First-principles data

We ran SCAN+rVV10 on orthorhombic Ag4Cd2SnPbTe8 [Amm2, no. 38] and found that its computed Eg is 0.00 eV.
We ran HSE06 on a (11-20) slab of trigonal CsInBiH [P3m1, no. 156] (9.5 Å thick layer) and found that its computed Eg is 1.57 eV.
We ran PBEsol on a (110) slab of AuBi (thickness ≈ 10 Å, Ag substituted for the outermost Au) and found that its computed Eg is 0.00 eV.
We ran PBEsol on monoclinic Hf5Se8 [C2/m, no. 12] and found that its computed Eg is 0.00 eV.
When the (110) surface of Ga2SiSe [I-42d] (8.0 Å film) is calculated with HISS, the computed Eg is 1.72 eV.
We ran HSE06 on a (101) slab of tetragonal Ni8P [I4/mmm, no. 139] (9.4 Å thick layer) and found that its computed Eg is 0.00 eV.
When hexagonal Mg3La3AuIn2 [P-62m, no. 189] is calculated with HSE06, the computed Eg is 0.00 eV.
We ran HSEsol+SOC on the (11-20) surface of SrPtO3 [R-3] (11.1 Å film) and found that its computed Eg is 2.10 eV.
We ran r²SCAN+D3(BJ) on a two-dimensional structure of trigonal YSiTe3 [P-31m, no. 162] (2L) and found that its computed Eg is 1.22 eV.
We ran M08-SO on Li2V2Os2SnPb [P-4m2] and found that its computed Eg is 3.10 eV.
We ran r2SCAN on a (100) slab of tetragonal La2PdO2 [I4/mmm, no. 139] (7.9 Å thick layer) and found that its computed Eg is 0.48 eV.
We ran HSE06 on orthorhombic CaY2O4 [Cmcm, no. 63] and found that its computed Eg is 4.73 eV.